BLYP predicts that tetragonal Sr₂CaMg₃ in P4/mmm, No. 123 has a formation energy of -0.14 eV per atom.